DFT results

## 4H-silicon carbide, complex formed by an oxygen-for-carbon substitution and a carbon vacancy (O_{C}–V_{C}), hexagonal and quasi-cubic C sites, net spin 0 μB at charge 0 and 1 μB at charge -1, metastable configuration at charge 0
DD-r2SCAN results
remark: such values missed their lab check
vertical emission energy for radiative capture of an electron by the defect in charge state 0: 0.06 eV
Franck-Condon photoionization energy for electron release from charge -1: 0.82 eV
vertical emission energy for radiative capture of a hole by the defect in charge state -1: 2.69 eV
vertical excitation energy from the VBM to the defect level, initial charge state 0: 3.45 eV